DFT results

- tungsten diphosphide (Cmc21, #36), -2% [010] uniaxial strain: GGA-PBE maximum first-shell P–neighbour separation r_max 2.160 angstrom, average transverse strain 0.501 %
- In4PAs2Sb (Pm, #6), +0.75% (001) biaxial strain: GGA-PBEsol maximum first-shell P–neighbour separation r_max 2.627 angstrom, (001) out-of-plane strain -0.473 %
- Al7InN4P4 (Cm, #8), +3% (010) biaxial strain: GGA-PBE maximum first-shell P–neighbour separation r_max 2.461 angstrom, (010) out-of-plane strain -1.660 %
- Ga4P3Sb (Amm2), +1.5% uniaxial strain along [100]: GGA-PBE maximum first-shell P–neighbour separation r_max 2.478 angstrom, average transverse strain -0.332 %
- GaB5N3P3 (Amm2, #38), P = 0.5 GPa: PBE+D3(BJ) maximum first-shell P–neighbour separation r_max 1.986 angstrom, ΔV/V -1.758 %
- Au2PbP2 (Cmcm), -0.75% biaxial strain in the (010) plane: GGA-PBE maximum first-shell P–neighbour separation r_max 2.374 angstrom, (010) out-of-plane strain 0.382 %
- In3PAsSb (Cm), -3.6% biaxial strain in the (001) plane: GGA-PBE maximum first-shell P–neighbour separation r_max 2.600 angstrom, (001) out-of-plane strain 3.246 %
- TaNbAsP (Pmm2, #25), +1.6% [010] uniaxial strain: GGA-PBEsol maximum first-shell P–neighbour separation r_max 2.557 angstrom, average transverse strain -0.568 %
- Ga3Al2P4As (Cm, #8), +2% [001] uniaxial strain: GGA-PBEsol maximum first-shell P–neighbour separation r_max 2.399 angstrom, average transverse strain -0.380 %
- WMo4As4P (Cm, #8), +1.6% (001) biaxial strain: GGA-PBEsol maximum first-shell P–neighbour separation r_max 2.503 angstrom, (001) out-of-plane strain -1.167 %
- ordered GaP0.75As0.25 (Amm2, #38), +0.75% [100] uniaxial strain: GGA-PBEsol maximum first-shell P–neighbour separation r_max 2.382 angstrom, average transverse strain -0.172 %
- Zn2Sn2P3As (C2, #5), +1% (010) biaxial strain: GGA-PBEsol maximum first-shell P–neighbour separation r_max 2.535 angstrom, (010) out-of-plane strain -1.038 %
- Ta2Nb2AsP3 (C2, #5), -2% [010] uniaxial strain: GGA-PBEsol maximum first-shell P–neighbour separation r_max 2.553 angstrom, average transverse strain 0.514 %
- Ba2Fe4P3Br3 (Amm2, #38): GGA-PBEsol maximum first-shell P–neighbour separation r_max 2.313 angstrom
- Sr3P4 (Fdd2, #43), +4.5% [001] uniaxial strain: GGA-PBEsol maximum first-shell P–neighbour separation r_max 2.293 angstrom, average transverse strain -0.980 %
- MgCuPCl (Pmm2, #25), -1.5% [100] uniaxial strain: GGA-PBE maximum first-shell P–neighbour separation r_max 2.500 angstrom, average transverse strain 0.188 %
- Ga2AlNP2 (Imm2), at 10 GPa: GGA-PBE maximum first-shell P–neighbour separation r_max 2.281 angstrom, ΔV/V -8.166 %
- In5AlP6 (Cm, #8), -1% [001] uniaxial strain: GGA-PBEsol maximum first-shell P–neighbour separation r_max 2.559 angstrom, average transverse strain 0.280 %
- Pt2InP (Pmn21, #31), +1% [001] uniaxial strain: GGA-PBEsol maximum first-shell P–neighbour separation r_max 2.670 angstrom, average transverse strain -0.409 %
- InGa5P3As3 (Cm, #8), -1.5% (001) biaxial strain: GGA-PBEsol maximum first-shell P–neighbour separation r_max 2.510 angstrom, (001) out-of-plane strain 1.120 %
- ordered In0.75Ga0.25P (Cm, #8), +0.75% (001) biaxial strain: GGA-PBE maximum first-shell P–neighbour separation r_max 2.606 angstrom, (001) out-of-plane strain -0.583 %
- In3P2As (Imm2, #44), +3% [100] uniaxial strain: GGA-PBE maximum first-shell P–neighbour separation r_max 2.618 angstrom, average transverse strain -0.781 %
- MnP-type FeP (Pnma), +1.5% biaxial strain in the (001) plane: GGA-PBEsol maximum first-shell P–neighbour separation r_max 2.611 angstrom, (001) out-of-plane strain -0.988 %
- ordered GaAs0.5P0.5 (Cm, #8), -1% [001] uniaxial strain: GGA-PBEsol maximum first-shell P–neighbour separation r_max 2.361 angstrom, average transverse strain 0.170 %
- ordered In0.25Al0.75P (Pm, #6), P = 1.5 GPa: GGA-PBEsol maximum first-shell P–neighbour separation r_max 2.520 angstrom, ΔV/V -1.762 %
- CrMnP2S6 (C2, #5), +1.5% (001) biaxial strain: rev-vdW-DF2 maximum first-shell P–neighbour separation r_max 2.197 angstrom, (001) out-of-plane strain -0.806 %
- B2NP (Cmm2, #35), P = 1.5 GPa: PBE+D3(BJ) maximum first-shell P–neighbour separation r_max 1.853 angstrom, ΔV/V -4.625 %
- FeNiP2Br2 (Pm, #6), -3.6% (001) biaxial strain: GGA-PBEsol maximum first-shell P–neighbour separation r_max 2.226 angstrom, (001) out-of-plane strain 2.389 %
- MgAgP (Pnma, #62), +1.5% (001) biaxial strain: GGA-PBE maximum first-shell P–neighbour separation r_max 3.036 angstrom, (001) out-of-plane strain -1.531 %
- KInP2S7 (C2, #5), -3% (010) biaxial strain: r²SCAN maximum first-shell P–neighbour separation r_max 2.132 angstrom, (010) out-of-plane strain 1.754 %